First-principles data

Q: What does DFT-LDA give for LiYPdSn (space group F-43m)?
A: The conduction-band effective mass is 0.63 m_e.

Q: What does GGA-PBEsol give for BaSrAuBi (space group F-43m)?
A: The conduction-band effective mass is 0.11 m_e.

Task: estimate the mBEEF result for BaSr$_5$O$_6$ (space group P-62m).
Answer: conduction-band effective mass 0.75 m_e

Q: What does PBEsol+D3(BJ) give for CsCdP (space group P-6m2)?
A: The conduction-band effective mass is 0.07 m_e.

Task: estimate the PBEsol+SOC result for ordered Rb$_{0.5}$Cs$_{0.5}$YS$_2$ (space group P-6m2).
Answer: conduction-band effective mass 0.52 m_e

Q: What does r²SCAN give for MgLu$_2$TiO$_6$ (space group R-3) (remark: doubtful)?
A: The conduction-band effective mass is 2.81 m_e.

Task: estimate the r2SCAN+D3(BJ) result for Ga$_2$SnI$_6$ (space group R3) (remark: doubtful).
Answer: conduction-band effective mass 0.88 m_e

Q: What does GGA-PBEsol give for B$_5$N$_4$As (space group I-4) (remark: doubtful)?
A: The conduction-band effective mass is 0.34 m_e.

Q: What does PBEsol+D3 give for MgZn3Se2Te2 (space group P3m1)?
A: The conduction-band effective mass is 0.09 m_e.

Task: estimate the SOGGA result for CsMgH$_2$F (space group P4/mmm).
Answer: conduction-band effective mass 0.37 m_e

Q: What does GGA-PBEsol give for Na$_2$TiO$_3$ (space group Imm2) (remark: doubtful)?
A: The conduction-band effective mass is 3.39 m_e.

Q: What does r²SCAN give for Zn$_2$SiS$_4$ (space group Fd-3m)?
A: The conduction-band effective mass is 0.20 m_e.

Q: What does HSE give for MgTiRhAl (space group F-43m)?
A: The conduction-band effective mass is 1.17 m_e.

Task: estimate the TASK result for ordered AlP$_{0.5}$As$_{0.25}$Sb$_{0.25}$ (space group R3m).
Answer: conduction-band effective mass 0.33 m_e

Task: estimate the HSE result for CaMoN$_2$ (space group P6$_3$/mmc).
Answer: conduction-band effective mass 0.41 m_e

Q: What does GGA-PBEsol give for K$_2$Mg$_3$SiP$_4$ (space group C222)?
A: The conduction-band effective mass is 0.47 m_e.